Computed values

Compound & Symmetry & Functional & Result & experiment \\
\hline
Rb$_{3}$LaV$_{2}$O$_{8}$ & #11 & DFT (r2SCAN) & principal EFG component V$_{zz}$ at the La site -14.9 ×10²¹ V/m²; asymmetry parameter of the electric field gradient at La 0.21; La NQCC (absolute value) 74.3 MHz; highest-frequency La NQR line 15.8 MHz & - \\
MgCr$_{4}$S$_{8}$ & #216 & DFT (r2SCAN) & density of states at the Fermi level 0.22 per eV per atom & - \\
Hf4Bi2SbAs & P-3m1 & DFT (r2SCAN) & average Hf Bader charge 1.50 e; average Bi Bader charge -1.26 e; average Sb Bader charge -1.62 e; average As Bader charge -1.88 e & - \\
Eu$_{2}$LuS$_{3}$ & #164 & DFT (r2SCAN) & density of states at the Fermi level 0.30 per eV per atom & - \\
PdGaSi & #216 & DFT (r2SCAN) & number of 4d electrons per palladium atom in filled states 9.2; mean energy of the filled palladium 4d states measured from the Fermi level -4.41 eV; number of 4s electrons per gallium atom in filled states 1.1; mean energy of the filled gallium 4s states measured from the Fermi level -6.77 eV; number of 4p electrons per gallium atom in filled states 2.0; mean energy of the filled gallium 4p states measured from the Fermi level -4.11 eV & - \\
PuI2Cl & Immm & r2SCAN+rVV10 & E$_{form}$ -1.73 eV per atom & - \\
LiRhP & #129 & DFT (r2SCAN) & worst-axis resistivity scaling figure of merit ρ$_{0}$ × λ 39.8 ×10⁻¹⁶ Ω m² & - \\
Cu2AgAu2Ga2 & C2/m & DFT (r2SCAN) & minimum copper–gallium bond distance d$_{min}$ 2.56 Å; minimum gold–gallium bond distance d$_{min}$ 2.67 Å; minimum silver–gallium bond distance d$_{min}$ 2.82 Å & - \\
La$_{5}$As$_{4}$N & #79 & r2SCAN+rVV10 shifted to the HSE06 gap & ordinary refractive index at 589 nm 3.07; refractive index for 589 nm light polarised parallel to the c-axis 3.34 & - \\
Ti$_{4}$SnO$_{10}$ & #2 & DFT (r2SCAN) & electron mass 2° off the [110] direction 0.87 m_e; electron mass 12° off the [1$\bar{1}$1] direction 2.0 m_e; electron mass 31° off the [1$\bar{1}$$\bar{1}$] direction 6.0 m_e & - \\
ZnTe & Pmmn & r2SCAN+rVV10 & electron density-of-states effective mass 0.63 m_e; effective density of states in the conduction band at 300 K 1.3e+19 cm⁻³; energy distance from the lowest conduction band to the next 0.00 eV; effective mass (holes) 0.39 m_e; m*$_{DOS}$,h 0.63 m_e; effective valence band density of states (300 K) 1.3e+19 cm⁻³ & ZnTe (phase not stated): hole mass 0.6 m_e (300 K, zincblende and wurtzite not distinguished) \\
Y$_{4}$RhZn$_{3}$ & #123 & DFT (r2SCAN) & bare plasma frequency ω$_{pl}$ 4.19 eV; Fermi velocity v$_{F}$ (rms) 4.62 ×10⁵ m/s; resistivity–mean free path product (ρλ) 13.6 ×10⁻¹⁶ Ω m²; lowest plasma frequency ω$_{p}$ 3.36 eV; largest intraband plasma frequency 4.55 eV; resistivity scaling figure of merit ρλ for the best axis 11.9 ×10⁻¹⁶ Ω m² & - \\
Rb3BeCl5 & I4/mcm & r2SCAN+rVV10 & average Rb Bader charge 0.87 e; average Be Bader charge 1.72 e; average Cl Bader charge -0.86 e & - \\
Zr$_{5}$ZnSb$_{2}$ & #140 & DFT (r2SCAN) & principal EFG component V$_{zz}$ at the Zn site 4.15 ×10²¹ V/m²; asymmetry parameter of the electric field gradient at Zn 0.00; Zn NQCC (absolute value) 12.2 MHz; highest-frequency Zn NQR line 3.67 MHz; principal EFG component V$_{zz}$ at the Sb site 12.1 ×10²¹ V/m²; asymmetry parameter of the electric field gradient at Sb 0.93 & - \\
Y$_{2}$ZrRu & #44 & DFT (r2SCAN) & average Y Bader charge 1.23 e; average Zr Bader charge 0.04 e; average Ru Bader charge -2.50 e & - \\
Li$_{3}$Pu$_{3}$TaS$_{8}$ & #166 & DFT (r2SCAN) & minimum tantalum–sulfur bond distance d$_{min}$ 2.50 Å; minimum lithium–sulfur bond distance d$_{min}$ 2.70 Å; minimum plutonium–sulfur bond distance d$_{min}$ 2.77 Å & - \\